Calculations on Lu₅Ge₃O (space group P6₃/mcm) with r2SCAN yield a permittivity at 633 nm (ε1) of 6.5 and a permittivity at 633 nm (ε2) of 13.

With r2SCAN, we obtain for Sc6MgIn (space group P4/mmm) a permittivity at 633 nm (ε1) of -5.9 and a permittivity at 633 nm (ε2) of 13.

Calculations on Ta₂VMo (space group Fm3̄m) with r2SCAN yield a permittivity at 633 nm (ε1) of 2.7 and a permittivity at 633 nm (ε2) of 17.

With r2SCAN, we obtain for Ca3Zn3Ga8 (space group Immm) a permittivity at 633 nm (ε1) of -0.72 and a permittivity at 633 nm (ε2) of 32.

With r2SCAN+rVV10, we obtain for BiScSe (space group P4/nmm) a permittivity at 633 nm (ε1) of -2.4 and a permittivity at 633 nm (ε2) of 10.

With r2SCAN+rVV10, we obtain for Sc5BiSb4 (space group Immm) a permittivity at 633 nm (ε1) of 8.2 and a permittivity at 633 nm (ε2) of 16.

Calculations on BaRu₂Al₉ (space group P6/mmm) with r2SCAN yield a permittivity at 633 nm (ε1) of 10 and a permittivity at 633 nm (ε2) of 22.

With r2SCAN, we obtain for Pd₂Zn (space group P3̄m1) a permittivity at 633 nm (ε1) of -5.7 and a permittivity at 633 nm (ε2) of 17.

Calculations on Ba₂Pt₆GaGe (space group R3̄m) with r2SCAN yield a permittivity at 633 nm (ε1) of 2.1 and a permittivity at 633 nm (ε2) of 17.

With r2SCAN, we obtain for AuInGa2 (space group P21/m) a permittivity at 633 nm (ε1) of -26 and a permittivity at 633 nm (ε2) of 34.

Calculations on Nb4GeC2N (space group P-6m2) with r2SCAN yield a permittivity at 633 nm (ε1) of 0.28 and a permittivity at 633 nm (ε2) of 21.

Calculations on TbPdTl (space group P6̄2m) with r2SCAN yield a permittivity at 633 nm (ε1) of 4.4 and a permittivity at 633 nm (ε2) of 19.